Simulation summary

1. β-Si₃N₄(0001) with NH₂ at 6.0 × 10¹⁴ cm⁻² and NH at 6.0 × 10¹⁴ cm⁻², reaction N-Zr(C5H5)(NMe2)2* + N2H4 → N-Zr(C5H5)(NMe2)(NHNH2)* + HNMe2 (co-reactant's ligand exchange; following N-H* + ZrCp(NMe2)3 → N-Zr(C5H5)(NMe2)2* + HNMe2; the grafted Zr is bonded to one NH of the surface), 1.50 nm² cell: HSE06-D3(BJ)//r²SCAN+rVV10 post-reaction slab LUMO (vs. vacuum, any volatile product removed) -0.74 eV
2. zinc-blende InP in F-43m, O on P's site, charge 0, Td symmetry: PBEsol at r²SCAN's lattice (remark: may depend on the cell's size and k-points) ⟨d(O–In)⟩ over 4 In neighbors of the defect O 2.322 Å
3. MgO in Fm-3m, Ga on Mg's site next to Li on Mg's site, charge +1, spin 1/2, about Cs symmetry, nucleus: Li with 6 O at 1.96 to 2.31 Å, part of the defect, 2.31 Å from the atom with the most spin: hybrid DFT (HSE06) (remark: HSE06, which gave the structure, may spread the hole too far) ⁷Li Fermi contact coupling A_iso -5.54 MHz, dipolar HFCC A_dip of ⁷Li (A∥ = A_iso + 2A_dip) 1.93 MHz, ⁷Li quadrupole coupling constant (QCC) -0.06 MHz, spin density integrated over the atom's Voronoi cell -0.001 electrons, local s-channel spin population (PAW-sphere projection) -0.001 electrons, p contribution to the site's PAW-sphere spin magnetisation -0.001 electrons
4. H-covered AlN(0001̄) surface, reaction GaH(g) + H* → GaH2* (insertion in a surface bond) at a surface N atom, H on three top atoms in four, 1.00 nm² cell: ωB97M-V//r²SCAN+rVV10 (remark: not checked against measurements) energy barrier measured from the adsorbed state 1.58 eV, saddle-point energy relative to the separated reactants 0.17 eV, reverse activation energy 1.72 eV
5. α-cristobalite SiO2(101) with 4.9 single silanols per nm², band of the Si-O stretch of OH bonded to Si (mixed with the motion of the slab's own bonds; bend of OH bonded to Si; the higher in wavenumber of 2 such; 5 modes per cell) at the reacting site before the step Sn-O-H* + HfCl4 → Sn-O-HfCl3* + HCl (earlier: SnCl4 binds at O-H and loses Cl as HCl, then H2O replaces the grafted group's Cl with OH, releasing HCl (three times)), 1.6 nm² cell: DFT (PBEsol) (remark: not checked against measurements) infrared intensity per cell for polarization perpendicular to the surface 190 km/mol
6. trigonal ditantalum carbide in P3̄m1, trigonal, Sn diffusing by the vacancy mechanism, on Ta's site, paired with a vacancy of Ta, rich limits set by the pure elements or spontaneous vacancies, ignoring other compounds: RPBE on r²SCAN geometries (remark: the same calculation in r2SCAN missed its lab check; diffusion in real samples may be far faster) Ta-rich activation energy for diffusion via equilibrium vacancies 8.11 eV, C-rich activation energy for diffusion via equilibrium vacancies 7.11 eV
7. AlCl2 on the (100) surface of rhodium: RPBE//rev-vdW-DF2 (remark: the same calculation in rev-vdW-DF2 missed its lab check; some starts fell apart, so it may be short-lived) formation energy, ΔE_form, using solid Al, HCl gas and H₂ gas as references -3.48 eV
8. one Cl atom replacing one O atom in amorphous In-Ga-Zn oxide (In:Ga:Zn atomic ratio 10:1:1), at an O site originally bonded to Ga at 1.86 Å, Ga at 1.87 Å, Zn at 1.97 Å: HISS (remark: a learned potential made the glass; not checked against measurements; one site in one model) reaction energy for filling the oxygen vacancy with ½Cl₂ (charge state 0 → +1, Fermi level at the CBM, negative if favorable) -3.86 eV, reaction energy for filling the oxygen vacancy with ½Cl₂ (charge state +2 → +1, Fermi level at the CBM, negative if favorable) -2.39 eV